DFT results

According to r2SCAN+D3(BJ), HfSSe [No. 11] has a formation energy of -1.7 eV/atom.

According to LAK, Fe₅Ni₃ [No. 65] has a density of states within about 0.2 eV of the Fermi level of 0.567 states/eV per atom, a spin polarisation near the Fermi level of -57.22 % and a largest spin moment on one atom of 3.035 μB.

At the PBE level, TiPtS4 [P2/m] (on the lattice of ZrPtS4) shows a calculated smallest direct gap of 0.494 eV.

At the PBE level, YSc₆InN₈ [No. 25] (-0.75% biaxial strain in the (001) plane) shows a volume of 12 Å³/atom.

According to PBEsol, Hg₂BiBr [No. 156] (remark: doubtful: it includes the strain energy of another functional's geometry) has a formation energy of -0.1 eV/atom.

At the PBEsol level, Nb₃V₂N₅ [No. 139] (-1.5% biaxial strain in the (001) plane, other dimensions held) shows a magnetic moment of 0.1 μB/atom.

According to PET-OMat-S (machine-learned potential), ordered Sc₀.₂₅Ga₀.₂₅Al₀.₅N [No. 156] has a lowest optical phonon at the zone centre (negative if imaginary) of 106.6 cm⁻¹.

According to PBEsol, ordered CsTlI₁.₅Cl₁.₅ [No. 160] (-0.5% biaxial strain in the (0001) plane) has a hole mass (harmonic mean over directions) of 0.655 m_e, an energy relative to the unstrained cell of 0.198 meV/atom and a mean in-plane stress, positive in tension of -0.113 GPa.

At the optB86b-vdW level, a 2D sheet of WSe₂ shows a formation energy of -0.4 eV/atom.

At the PET-OMAD-S (machine-learned potential) level, rock-salt TiN [Fm-3m] (+2% biaxial strain in the (110) plane) (remark: without LO-TO splitting) shows a highest zone-center phonon of 524 cm-1.

According to PBEsol, RuGe [No. 194] (started as NiAs type) (remark: doubtful) has a mean Fermi velocity of 1.975 10⁵ m/s.

At the HSE06 level, ordered Cd₀.₅Zn₀.₅Ge₂O₅ [No. 38] (-2.4% biaxial strain in the (001) plane) shows a calculated band gap of 2.9 eV.

According to SevenNet-0 (machine-learned potential), TiBiAl₂O₆ [No. 146] has an elastic constant C44 of 62.11 GPa.

According to HSE06@PBE, ordered Hf₀.₅Zr₀.₅GeO₄ [No. 3] has a calculated smallest direct gap of 5.165 eV.

At the revPBE level, AgAuSc₂O₄ [No. 187] (remark: doubtful: it includes the strain energy of another functional's geometry) shows a formation energy of -2.2 eV/atom.

At the PBEsol level, NiCu2 [Fm-3m] shows a shear modulus (Hill average) of 7.75 GPa, a Young's modulus (Hill average) of 22.83 GPa, an elastic constant C11 of 141.0 GPa, an elastic constant C44 of 12.89 GPa, a transverse speed of sound in a polycrystal of 0.993 km/s and an elastic Debye temperature of 143.3 K.

At the PBE level, a 2D sheet of Hf₂TiS₅Se (on the lattice of Hf2ZrS5Se) shows an electron effective mass of 0.59 m_e.

According to LDA, alpha-quartz SiO2 [P3221] has a calculated band gap of 5.5 eV. Experimentally, it has a band gap of 9.0 eV (quartz, approximate).

According to PBE, V₂CrCSb [No. 63] has a lattice constant a of 3.085 Å, a lattice constant b of 11.31 Å and a lattice constant c of 7.758 Å.

According to MACE-MPA-0 (machine-learned potential), MoAg [No. 187] has a lowest optical phonon at the zone centre (negative if imaginary) of 68.73 cm⁻¹.

According to HSE06, Hf₃SiO₈ [No. 12] has a calculated band gap of 4.4 eV.

At the r2SCAN level, LiNbO₃ [No. 12] (remark: doubtful: it includes the strain energy of another functional's geometry) shows a formation energy of -2.6 eV/atom. In experiments on LiNbO3 (R3c), the formation enthalpy is -1338 kJ/mol.

According to optB88-vdW, tetragonal scheelite NaO₄I (+1.5% biaxial strain in the (001) plane) has an energy relative to the unstrained cell of 1.482 meV/atom and a mean in-plane stress, positive in tension of 1.073 GPa.

According to LDA, ZrPdS₄ [No. 10] has a formation energy of -0.9 eV/atom.

According to r2SCAN, a 2D sheet of Sc₂SeTe₂ has an electron affinity of 4.7 eV.

At the r2SCAN level, KBiHf2O6 [Fm-3m] (remark: doubtful) shows an electron effective mass of 0.28 m_e.

At the PBEsol level, ScCu₂GaO₄ [No. 164] (+0.8% uniaxial strain along [0001]) shows a volume of 12 Å³/atom.

According to PBEsol+D3(BJ)-ATM, YAlO3 [I4/mcm] (remark: doubtful) has a hole mass (harmonic mean over directions) of 0.969 m_e.

At the PBEsol level, MnFePtCo [P4mm] shows a density of states within about 0.2 eV of the Fermi level of 0.789 states/eV per atom and a largest spin moment on one atom of 3.391 μB.

According to PET-OMat-S (machine-learned potential), CoCu [No. 187] (+1.6% uniaxial strain along [11-20], other dimensions held) has an energy relative to the unstrained cell of 2.357 meV/atom and a uniaxial stress, positive in tension of 4.003 GPa.

At the LDA level, Sc₄GeO₈ [No. 12] shows a formation energy of -3.4 eV/atom.

At the AM05 level, pyrochlore Pb₂Ta₂O₇ (at 3 GPa) shows a volume of 14 Å³/atom.